Relaxed structures from a DFT study of these cases:
- an O vacancy with added 2 F near the interface of amorphous ZrO2 on amorphous Al2O3
- an O vacancy near the interface of amorphous ZrO2 on amorphous Al2O3

They can include metastable forms and reference structures, such as a clean host or a free molecule. Learned potentials proposed many of the starting structures, and made any amorphous part.

A periodic cell (Al52F2O157Zr40, charge +2), relaxed in r2SCAN:
251
Lattice="11 0 0 0 11 0 0 0 23.5601" pbc="T T T"
O 0.703 4.506 0.109
Zr 0.015 6.53 0.194
Zr 1.119 9.467 0.282
Zr 4.597 2.248 0.425
O 2.32 0.138 0.493
O 9.591 3.092 0.524
O 3.851 5.353 0.488
O 6.935 7.164 0.532
Zr 8.086 1.804 0.785
O 9.853 8.137 1.006
Zr 7.912 8.845 1.011
Zr 4.412 9.997 1.03
O 1.36 7.644 1.446
O 4.31 7.733 1.438
O 8.504 10.911 1.367
O 0.832 1.905 1.618
O 7.456 4.928 1.569
O 6.22 9.766 1.77
Zr 5.42 5.734 1.887
O 4.3 1.022 1.981
O 4.996 3.618 2.039
Zr 0 3.756 2.141
O 10.202 5.733 2.087
O 0.58 9.961 2.228
O 6.951 1.61 2.571
Zr 2.014 0.572 2.733
O 3.195 9.799 2.685
Zr 10.656 8.176 2.904
O 1.692 4.271 2.951
O 8.483 8.965 3.085
Zr 2.996 7.854 3.257
Zr 7.441 10.768 3.345
Zr 8.373 5.341 3.353
O 3.973 6.076 3.366
O 6.703 6.674 3.358
Zr 5.184 2.29 3.588
O 9.559 3.575 3.624
O 1.223 7.054 3.923
O 3.31 1.492 4.125
O 7.022 3.92 4.194
O 9.018 0.678 4.282
O 9.472 6.986 4.306
O 0.951 0.729 4.44
Zr 2.748 4.816 4.508
O 6.117 9.618 4.461
O 4.469 3.8 4.721
O 0.007 9.037 4.807
Zr 7.524 7.941 4.862
Zr 8.395 2.501 5.045
O 6.468 1.512 5.208
O 3.481 8.297 5.19
Zr 10.415 10.786 5.543
O 1.752 3.301 5.556
O 7.627 5.995 5.682
Zr 0.146 7.137 5.741
O 8.607 9.494 5.764
Zr 5.955 4.71 5.921
Zr 2.342 1.345 5.955
O 1.722 5.8 6.028
Zr 4.856 9.465 6.111
O 10.125 2.022 6.292
O 4.287 5.871 6.335
O 4.17 0.417 6.408
O 10.244 5.379 6.389
O 6.503 8.283 6.626
O 7.774 3.519 6.711
O 1.313 10.782 6.725
Zr 0.694 4.065 7.099
O 4.991 3.287 7.191
O 1.097 8.02 7.333
Zr 5.904 1.442 7.401
Zr 3.014 6.893 7.411
O 7.899 0.765 7.603
Zr 8.524 5.331 7.574
O 10.005 10.412 7.618
Zr 7.93 9.504 7.687
O 1.618 2.304 7.887
O 6.474 5.408 7.935
O 9.041 7.532 7.945
O 3.778 8.717 7.884
O 5.935 10.342 7.897
Zr 9.627 1.574 8.256
O 10.053 3.735 8.42
O 1.505 5.504 8.435
Zr 0.818 9.805 8.421
Zr 5.216 4.29 8.976
O 4.341 1.133 9.064
O 6.399 2.542 9.182
O 3.995 6.161 9.337
Zr 4.412 10.074 9.384
O 2.355 10.643 9.444
O 0.067 0.674 9.552
O 3.31 3.606 9.566
O 8.651 5.569 9.605
O 8.567 9.479 9.744
Zr 2.243 1.714 9.769
O 5.857 8.439 9.941
Zr 9.506 7.451 9.975
O 9.025 2.133 10.121
Zr 2.175 5.108 10.192
O 0.421 8.527 10.151
O 0.95 3.568 10.614
Zr 9.599 4.036 10.628
Zr 5.546 1.818 10.87
O 5.771 10.832 10.871
O 5.502 4.064 11.031
Zr 4.66 7.383 11.014
O 3.489 9.05 11.041
O 10.665 5.985 11.136
O 2.483 6.88 11.287
O 3.636 1.711 11.43
Zr 7.331 9.607 11.361
Zr 10.181 0.838 11.459
O 8.248 7.642 11.495
O 1.278 1.34 11.798
O 8.171 0.456 11.94
Zr 1.516 8.898 11.898
O 8.251 4.342 12.15
F 6.284 6.228 12.229
O 10.229 2.73 12.26
O 3.195 6.014 12.259
Al 0.94 3.121 12.381
Al 6.53 4.282 12.4
O 10.91 10.038 12.37
F 5.611 8.517 12.502
O 6.379 2.338 12.835
Al 2.753 1.208 12.905
Al 10.816 6.165 12.902
O 0.776 4.727 13.24
Al 7.737 7.314 13.188
O 1.04 7.429 13.266
O 7.794 9.145 13.341
O 2.127 10.441 13.437
Al 8.137 1.413 13.49
O 2.25 2.844 13.583
O 9.171 6.224 13.68
O 4.264 0.652 13.755
O 9.832 0.781 13.851
Al 2.689 6.632 13.986
O 6.629 4.602 14.136
O 3.451 8.223 14.145
Al 0.282 10.697 14.122
Al 8.416 4.573 14.231
Al 5.596 1.621 14.31
Al 3.68 10.034 14.445
O 8.655 2.841 14.469
O 4.376 5.883 14.536
O 6.998 0.555 14.61
O 6.85 7.265 14.827
Al 7.009 9.771 14.793
Al 1.529 4.042 14.873
O 0.861 1.179 15.121
Al 10.225 2.13 15.115
Al 4.974 7.592 15.061
O 5.312 9.447 15.142
Al 5.352 4.637 15.332
O 1.948 5.773 15.346
O 10.771 9.663 15.444
O 10.826 3.836 15.519
O 5.182 2.804 15.578
O 8.423 5.208 15.995
O 8.165 9.211 16
O 3.183 10.838 15.973
Al 8.187 7.353 16.114
Al 2.197 1.336 16.249
O 2.387 3.176 16.204
O 9.955 7.094 16.376
O 9.636 1.241 16.519
Al 10.206 5.191 16.643
Al 9.302 10.445 16.634
O 4.382 7.353 16.72
Al 0.024 8.464 16.712
O 5.795 4.885 17.07
Al 2.183 6.242 17.062
Al 5.495 2.428 17.365
O 1.607 7.932 17.363
Al 4.241 10.42 17.364
Al 7.594 4.715 17.536
O 7.231 2.888 17.563
O 0.642 5.546 17.602
O 5.336 0.744 17.65
O 7.324 7.102 17.655
O 8.012 0.056 17.842
Al 8.525 1.725 17.771
Al 5.587 7.622 17.94
O 10.334 9.69 17.865
O 2.46 1.52 17.963
Al 2.501 3.372 17.998
O 9.519 4.383 18.134
O 3.132 5.196 18.117
O 5.458 9.347 18.136
O 2.864 10.094 18.456
O 4.342 3.17 18.583
Al 4.841 4.988 18.644
Al 6.777 10.327 18.819
Al 2.055 8.656 18.922
O 1.098 3.555 19.123
Al 0.082 5.062 19.262
O 7.558 5.142 19.291
O 5.272 6.605 19.32
O 9.146 2.065 19.353
Al 7.972 6.994 19.439
Al 2.576 0.53 19.518
Al 10.628 10.377 19.467
O 7.569 8.888 19.595
O 9.7 6.876 19.665
O 0.766 0.654 19.766
Al 8.75 3.842 19.789
O 0.629 8.995 19.904
O 2.997 7.915 20.181
O 6.637 0.43 20.28
O 1.057 6.233 20.257
Al 0.873 2.34 20.389
O 5.258 4.443 20.433
O 2.642 2.035 20.499
Al 3.889 3.229 20.602
O 9.367 10.755 20.598
Al 8.212 1.265 20.701
O 10.204 4.226 20.747
Al 10.946 7.56 20.651
O 3.672 10.662 20.783
O 7.746 3.014 21.011
Al 2.645 6.316 21.036
Al 5.739 6.083 21.108
O 7.242 7.026 21.145
Al 7.191 8.768 21.311
Al 5.221 0.306 21.448
O 2.909 4.546 21.366
Al 3.925 8.905 21.355
O 4.982 2.233 21.604
O 5.604 9.392 21.665
Al 6.312 3.458 21.819
O 4.352 6.949 21.886
O 0.371 2.405 22.104
O 0.067 8.08 22.35
Al 9.443 10.624 22.355
O 8.409 1.031 22.481
O 6.403 5.072 22.51
Al 10.303 3.855 22.557
O 8.298 9.292 22.582
O 2.005 6.403 22.767
O 9.382 5.504 22.929
O 3.128 8.885 23.044
O 0.014 10.944 23.039
Al 2.477 4.548 23.141
O 5.098 0.355 23.233
Al 1.241 1.522 23.447
O 2.722 2.774 23.439
O 6.53 2.728 23.492
Al 7.717 5.683 23.498
Al 3.519 7.08 23.517

A periodic cell (Al52F2O157Zr40, charge +1, net moment 1 μB), relaxed in r2SCAN:
251
Lattice="11 0 0 0 11 0 0 0 23.5601" pbc="T T T"
O 0.686 4.504 0.134
Al 3.273 7.123 0.057
Zr 0.001 6.549 0.152
Zr 4.602 2.286 0.415
Zr 1.085 9.453 0.355
O 9.593 3.095 0.523
O 3.715 5.401 0.528
O 2.298 0.137 0.556
O 7.033 7.214 0.552
Zr 8.102 1.8 0.811
O 10.054 8.268 1.04
Zr 8.005 8.885 1.042
Zr 4.451 9.983 1.001
O 1.619 7.538 1.291
O 4.348 7.768 1.392
O 8.547 10.926 1.416
O 7.435 4.954 1.589
O 0.835 1.921 1.659
O 6.275 9.791 1.745
Zr 5.356 5.799 1.849
O 4.31 1.092 1.98
O 4.995 3.68 1.993
Zr 10.991 3.782 2.142
O 10.213 5.845 2.111
O 0.758 9.788 2.38
O 6.953 1.621 2.597
Zr 2.082 0.575 2.747
O 3.336 9.861 2.69
O 1.63 4.294 3.023
Zr 10.653 8.019 3.026
O 8.48 8.924 3.103
Zr 2.96 7.923 3.22
Zr 8.288 5.323 3.388
O 3.934 6.148 3.354
O 6.637 6.68 3.369
Zr 7.396 10.762 3.383
Zr 5.166 2.383 3.57
O 9.485 3.568 3.564
O 1.259 7.006 3.923
O 3.322 1.53 4.138
O 9.026 0.67 4.232
O 6.939 3.902 4.203
O 0.97 0.72 4.443
O 9.404 6.947 4.377
O 6.074 9.587 4.479
Zr 2.641 4.997 4.552
O 4.383 3.913 4.665
Zr 7.47 7.936 4.857
O 10.956 8.937 4.929
Zr 8.355 2.473 5.002
O 3.437 8.407 5.134
O 6.435 1.464 5.168
Zr 10.419 10.781 5.503
O 1.804 3.375 5.598
O 7.55 5.956 5.658
O 8.543 9.548 5.685
Zr 5.817 4.762 5.925
Zr 2.33 1.388 5.951
Zr 10.927 7.127 6.025
Zr 4.777 9.435 6.145
O 10.086 1.952 6.245
O 1.612 5.887 6.163
O 10.214 5.149 6.258
O 4.132 0.407 6.396
O 4.173 5.926 6.422
O 7.738 3.436 6.694
O 6.496 8.29 6.655
O 1.295 10.83 6.753
O 4.897 3.275 7.155
Zr 0.764 4.092 7.17
Zr 5.817 1.429 7.345
O 1.118 8.059 7.435
O 7.829 0.762 7.529
Zr 8.507 5.237 7.467
O 9.396 7.3 7.647
Zr 7.837 9.641 7.579
O 9.952 10.424 7.591
Zr 2.888 6.876 7.659
O 1.659 2.305 7.9
O 6.447 5.351 7.901
O 3.781 8.719 7.973
O 5.863 10.36 7.959
Zr 9.589 1.548 8.191
O 10.049 3.687 8.399
Zr 0.787 9.84 8.435
O 1.558 5.408 8.542
Zr 5.17 4.269 8.968
O 4.18 1.073 9.091
O 6.291 2.46 9.119
O 4.097 6.06 9.392
O 0.062 0.725 9.502
O 8.605 5.547 9.502
O 8.404 9.228 9.518
Zr 4.355 10.032 9.518
O 2.255 10.483 9.726
Zr 2.197 1.753 9.814
O 3.308 3.619 9.753
Zr 9.479 7.397 9.886
O 0.079 8.678 10.05
O 8.959 2.077 10.051
O 5.786 8.45 10.221
O 2.303 7.368 10.31
Zr 9.613 3.995 10.465
Zr 2.173 5.244 10.463
O 0.9 3.603 10.609
Zr 5.441 1.823 10.826
O 5.829 10.895 10.822
O 5.639 4.053 11.002
O 10.646 5.964 11.049
Zr 4.364 7.29 11.051
Zr 7.312 9.543 11.228
Zr 10.171 0.822 11.425
O 3.622 9.142 11.427
O 3.571 1.644 11.471
O 8.41 7.688 11.595
Zr 1.518 8.913 11.614
O 1.191 1.383 11.806
O 7.954 4.287 11.778
O 8.246 0.272 11.943
O 10.084 2.805 12.186
O 3.281 5.898 12.196
F 6.101 6.572 12.338
O 10.913 10.064 12.304
Al 0.826 3.138 12.371
Al 6.335 4.019 12.599
O 6.51 2.175 12.785
Al 10.8 6.198 12.816
Al 2.682 1.201 12.944
O 1.111 7.424 12.991
O 0.735 4.755 13.183
Al 7.585 7.212 13.171
O 7.035 9.004 13.186
Al 8.126 1.346 13.455
F 4.724 3.659 13.494
O 2.08 10.46 13.454
O 2.087 2.809 13.605
O 9.133 6.093 13.618
O 4.244 0.629 13.752
O 9.854 0.807 13.808
Al 2.827 6.555 13.819
O 3.564 8.193 14.112
Al 0.294 10.673 14.072
O 6.793 4.676 14.167
Al 5.57 1.613 14.281
O 8.644 2.829 14.424
Al 3.607 10.02 14.429
Al 8.517 4.577 14.484
O 6.977 0.504 14.591
O 4.436 5.915 14.662
Al 1.493 4.089 14.843
Al 6.856 9.741 14.792
O 6.843 7.271 14.929
Al 10.219 2.12 15.106
O 0.81 1.154 15.178
Al 5.325 4.506 15.211
O 1.98 5.817 15.236
Al 4.933 7.553 15.195
O 5.21 9.469 15.396
O 10.748 9.64 15.388
O 10.752 3.894 15.473
O 5.286 2.692 15.674
O 8.164 9.25 15.873
O 3.15 10.863 15.953
O 8.457 5.212 16.144
Al 2.181 1.347 16.245
O 2.354 3.198 16.173
Al 8.158 7.423 16.183
O 9.931 7.125 16.408
O 9.574 1.256 16.497
Al 9.28 10.457 16.593
Al 10.249 5.238 16.719
Al 0.035 8.487 16.691
O 4.228 7.346 16.837
O 5.779 4.876 17.037
Al 2.325 6.295 16.973
O 1.606 7.949 17.322
Al 4.292 10.344 17.258
Al 5.526 2.349 17.425
O 0.762 5.541 17.539
O 7.245 2.88 17.63
Al 7.507 4.701 17.558
O 5.372 0.666 17.732
O 7.265 7.174 17.696
Al 8.521 1.695 17.807
O 10.337 9.727 17.823
O 8.009 0.024 17.853
O 2.515 1.548 17.943
Al 2.539 3.39 17.962
Al 5.514 7.605 18.012
O 3.174 5.166 18.076
O 9.685 4.403 18.225
O 5.44 9.311 18.185
O 2.898 10.093 18.396
O 4.385 3.146 18.614
Al 4.861 4.958 18.639
Al 6.726 10.354 18.838
Al 2.085 8.663 18.88
O 1.19 3.53 19.145
Al 0.198 5.012 19.22
O 7.611 5.158 19.267
O 9.156 2.079 19.369
O 5.245 6.563 19.365
Al 10.654 10.391 19.439
Al 2.637 0.516 19.472
Al 7.935 7.037 19.471
O 0.811 0.657 19.726
O 9.646 7.003 19.693
O 7.515 8.922 19.662
Al 8.827 3.881 19.801
O 0.661 9.014 19.863
O 3.024 7.925 20.147
O 1.076 6.269 20.163
O 6.652 0.46 20.313
Al 0.946 2.312 20.407
O 2.7 1.99 20.517
O 5.314 4.43 20.458
Al 3.927 3.213 20.594
Al 10.961 7.585 20.612
O 9.41 10.785 20.589
Al 8.233 1.291 20.729
O 10.278 4.256 20.771
O 3.716 10.637 20.752
Al 2.653 6.322 20.995
O 7.822 3.071 21.063
Al 5.671 6.09 21.18
O 7.189 7.012 21.176
O 2.933 4.538 21.331
Al 7.174 8.759 21.374
Al 3.918 8.886 21.38
Al 5.227 0.31 21.464
O 5.019 2.244 21.618
Al 6.346 3.477 21.836
O 5.595 9.39 21.766
O 4.275 6.96 21.934
O 0.391 2.39 22.11
O 0.049 8.089 22.321
Al 9.476 10.624 22.336
O 8.424 1.018 22.5
Al 10.31 3.845 22.558
O 6.338 5.085 22.596
O 8.343 9.29 22.592
O 1.91 6.353 22.655
O 9.369 5.504 22.943
O 3.054 8.918 23.032
Al 2.446 4.547 23.105
O 0.011 10.954 23.091
O 5.078 0.388 23.24
O 2.713 2.777 23.429
Al 1.236 1.519 23.484
O 6.56 2.723 23.502
Al 7.709 5.693 23.523

A periodic cell (Al52F2O157Zr40, charge +3, net moment 1 μB), relaxed in r2SCAN:
251
Lattice="11 0 0 0 11 0 0 0 23.5601" pbc="T T T"
O 0.656 4.478 0.07
Zr 10.993 6.505 0.181
Zr 1.087 9.429 0.306
Zr 4.566 2.255 0.442
O 2.297 0.105 0.5
O 9.546 3.079 0.494
O 3.826 5.336 0.504
O 6.909 7.166 0.569
Zr 8.04 1.793 0.792
O 9.843 8.108 1.043
Zr 7.912 8.837 1.03
Zr 4.394 9.982 1.022
O 4.286 7.716 1.447
O 8.459 10.905 1.412
O 7.429 4.931 1.547
O 1.347 7.594 1.459
O 0.77 1.842 1.586
O 6.193 9.742 1.795
Zr 5.389 5.754 1.896
O 4.264 1.034 1.992
O 4.968 3.649 2.083
Zr 10.935 3.676 2.064
O 10.186 5.703 2.093
O 0.592 9.89 2.275
O 6.896 1.616 2.604
Zr 2.019 0.56 2.701
O 1.697 4.221 2.734
O 3.209 9.801 2.701
Zr 10.658 8.08 2.946
O 8.45 8.943 3.122
Zr 8.388 5.312 3.279
Zr 2.948 7.862 3.281
Zr 7.393 10.757 3.334
O 3.941 6.106 3.395
O 6.704 6.624 3.434
O 9.498 3.503 3.543
Zr 5.15 2.341 3.63
O 1.219 6.987 3.954
O 3.295 1.532 4.12
O 7.035 3.974 4.246
O 8.944 0.676 4.296
Zr 2.62 4.779 4.321
O 9.41 6.938 4.335
O 0.918 0.734 4.373
O 6.112 9.6 4.531
O 4.424 3.913 4.776
Zr 7.532 7.905 4.881
O 10.952 8.954 4.863
Zr 8.375 2.506 5.062
O 3.44 8.365 5.225
O 6.41 1.6 5.273
O 1.66 3.283 5.408
Zr 10.419 10.784 5.46
O 8.56 9.477 5.8
Zr 2.296 1.35 5.928
O 7.59 6.076 5.929
Zr 0.057 7.144 5.929
Zr 5.978 4.698 5.964
O 1.834 5.764 6.008
Zr 4.8 9.552 6.09
O 10.111 2.048 6.245
O 10.303 5.193 6.188
O 4.131 0.443 6.419
O 4.712 6.23 6.548
O 1.249 10.799 6.639
O 6.479 8.294 6.727
O 7.768 3.583 6.758
Zr 0.785 4.04 7.05
O 5.008 3.362 7.263
O 1.294 8.13 7.28
Zr 2.963 6.87 7.351
Zr 5.858 1.447 7.488
Zr 8.734 5.284 7.54
O 9.992 10.524 7.528
O 7.875 0.859 7.604
O 9.713 7.333 7.676
Zr 7.996 9.732 7.715
O 1.767 2.353 7.795
O 5.942 10.359 7.929
O 4.067 8.579 7.971
Zr 9.66 1.623 8.222
O 6.579 5.473 8.288
O 10.148 3.731 8.377
O 1.435 5.573 8.401
Zr 5.838 7.338 8.42
Zr 0.754 9.855 8.413
O 4.37 1.141 9.113
Zr 5.16 4.211 9.123
O 3.998 6.105 9.075
O 2.394 10.708 9.099
O 7.573 8.246 9.155
O 6.408 2.518 9.254
O 0.195 0.823 9.447
O 3.259 3.667 9.627
O 8.855 5.62 9.559
Zr 4.291 10.07 9.579
Zr 2.306 1.737 9.747
Zr 9.702 7.452 9.905
O 9.18 10.017 9.918
O 9.021 2.153 10.059
O 0.596 8.534 10.103
Zr 2.151 5.244 10.17
F 5.351 8.239 10.24
O 0.981 3.629 10.614
Zr 9.679 3.984 10.627
O 5.939 10.724 10.725
Zr 5.679 1.737 10.982
O 5.496 4.005 11.124
O 10.868 6.027 11.098
O 3.277 9.601 11.241
Zr 7.625 9.649 11.169
Zr 10.222 0.716 11.345
O 2.727 6.979 11.346
O 3.736 1.67 11.427
O 8.671 7.808 11.578
O 1.356 1.299 11.701
O 8.221 0.448 11.964
Zr 1.583 8.945 11.981
O 8.307 4.329 12.072
O 10.27 2.634 12.186
O 2.999 5.96 12.21
F 6.559 6.328 12.221
Al 0.968 3.072 12.347
Al 6.597 4.477 12.35
O 10.928 10.053 12.394
Al 2.799 1.156 12.873
O 6.47 2.251 12.868
Al 10.857 6.166 12.894
Al 7.774 7.308 13.118
O 7.247 9.066 13.115
O 0.767 4.679 13.24
O 1.093 7.387 13.302
Al 8.175 1.42 13.502
O 2.249 2.782 13.569
O 2.091 10.484 13.556
O 4.314 0.6 13.731
O 9.199 6.198 13.658
O 9.833 0.766 13.905
Al 2.712 6.643 14.006
O 6.656 4.587 14.104
O 3.502 8.226 14.101
Al 0.295 10.732 14.17
Al 5.634 1.579 14.319
Al 8.441 4.579 14.265
O 8.699 2.858 14.46
O 4.399 5.87 14.499
Al 3.68 10.031 14.471
O 7.042 0.527 14.637
Al 6.949 9.752 14.726
O 6.875 7.245 14.81
Al 1.541 4.014 14.873
Al 4.999 7.569 15.054
O 0.845 1.205 15.19
Al 10.23 2.128 15.156
O 5.293 9.427 15.197
Al 5.37 4.611 15.305
O 1.983 5.747 15.348
O 10.841 3.844 15.537
O 10.796 9.657 15.457
O 5.202 2.776 15.571
O 8.204 9.203 15.836
O 8.426 5.204 16.003
O 3.211 10.868 15.988
Al 8.187 7.355 16.096
O 2.417 3.176 16.206
Al 2.208 1.343 16.267
O 9.954 7.088 16.375
O 9.616 1.232 16.542
Al 9.29 10.43 16.59
Al 10.214 5.2 16.653
O 4.37 7.306 16.702
Al 0.024 8.455 16.719
O 5.797 4.877 17.051
Al 2.201 6.236 17.064
Al 5.486 2.408 17.367
O 1.611 7.925 17.364
Al 4.231 10.421 17.384
Al 7.592 4.688 17.525
O 7.22 2.87 17.558
O 0.651 5.548 17.608
O 7.319 7.142 17.643
O 5.345 0.727 17.705
O 7.979 0 17.811
Al 8.483 1.675 17.775
Al 5.572 7.609 17.928
O 10.291 9.667 17.858
O 2.47 1.524 17.98
Al 2.506 3.375 18.003
O 9.521 4.385 18.141
O 3.134 5.191 18.139
O 5.42 9.325 18.147
O 2.843 10.09 18.462
O 4.347 3.163 18.584
Al 4.851 4.976 18.64
Al 6.734 10.326 18.82
Al 2.039 8.65 18.928
O 1.097 3.546 19.125
Al 0.078 5.046 19.257
O 7.539 5.135 19.273
O 5.275 6.597 19.318
O 9.092 2.05 19.354
Al 7.94 7.002 19.438
Al 2.562 0.521 19.525
Al 10.602 10.368 19.451
O 7.519 8.886 19.62
O 9.663 6.89 19.676
O 0.746 0.645 19.751
Al 8.73 3.833 19.782
O 0.608 8.991 19.904
O 2.977 7.903 20.189
O 6.615 0.423 20.298
O 1.027 6.223 20.269
Al 0.86 2.324 20.38
O 5.248 4.434 20.436
O 2.627 2.02 20.517
Al 3.875 3.22 20.604
O 9.349 10.754 20.597
Al 8.185 1.26 20.718
O 10.187 4.217 20.733
Al 10.92 7.557 20.651
O 3.658 10.647 20.796
Al 2.62 6.3 21.037
O 7.752 3.022 21.053
Al 5.709 6.079 21.11
O 7.221 7.011 21.169
Al 7.161 8.757 21.334
O 2.895 4.532 21.375
Al 3.903 8.891 21.367
Al 5.201 0.301 21.466
O 4.966 2.23 21.619
O 5.579 9.384 21.721
Al 6.292 3.458 21.826
O 4.324 6.94 21.895
O 0.331 2.372 22.088
Al 9.429 10.606 22.344
O 0.043 8.066 22.363
O 8.373 0.999 22.504
Al 10.265 3.838 22.521
O 6.354 5.071 22.524
O 8.289 9.273 22.601
O 1.979 6.38 22.774
O 9.349 5.498 22.926
Al 2.447 4.527 23.145
O 3.094 8.865 23.059
O 10.991 10.914 23.053
O 5.08 0.366 23.256
Al 1.208 1.479 23.419
O 2.686 2.749 23.448
O 6.5 2.734 23.515
Al 7.68 5.701 23.471
Al 3.487 7.062 23.527
